Calculated properties

Ag3ZnPt4La2 [C222], (100)-plane biaxial strain: +2% by r²SCAN+SOC => atomic volume 21 Å³ per atom
InSc2Mg [Pmmm] by MACE-MPA-0 (machine-learned potential) => atomic volume 23 Å³ per atom
Al2VTi [P4/mmm] by GAM => atomic volume 15 Å³ per atom
Ga4Zn2InMgBa2 [C222], (001)-plane biaxial strain: -1% by r²SCAN => atomic volume 23 Å³ per atom